Task: estimate the r²SCAN+rVV10 result for C2O4Sn [#15].
Answer: average Bader volume per Sn atom 23.6 Å3, average Bader volume per C atom 4.9 Å3 and average Bader volume per O atom 15.0 Å3

Task: estimate the r²SCAN+rVV10 result for C4H2Cl2N4O2 [#15].
Answer: average Bader volume per C atom 6.8 Å3, average Bader volume per H atom 2.7 Å3, average Bader volume per O atom 15.8 Å3, average Bader volume per N atom 13.8 Å3 and average Bader volume per Cl atom 28.1 Å3